Benchmark for Y5Ge3 (P63/mcm)

Lattice constant c. In the lab it is 6.35 Å (hexagonal) and 6.36 Å (D8_8). Calculations give 6.439 Å with r²SCAN.

Band gap. Experiment gives 0 eV (metallic, no gap). Calculations give 0.00 eV with LAK, 0.00 eV with GGA-PBE, 0.00 eV with rSCAN, 0.00 eV with r²SCAN+rVV10, 0.00 eV with LDA, 0.00 eV with AM05, 0.00 eV with r²SCAN, 0.00 eV with WC, 0.00 eV with revTPSS and 0.00 eV with GGA-PBEsol.

Density. Experiment gives 5.57 g/cm³ (Mn5Si3 type, X-ray diffraction) and 5.4 g/cm³ (hexagonal). Calculations give 5.57 g/cm³ with revTPSS, 5.65 g/cm³ with GGA-PBEsol, 5.44 g/cm³ with GGA-PBE, 5.52 g/cm³ with r²SCAN+rVV10 and 5.46 g/cm³ with r²SCAN.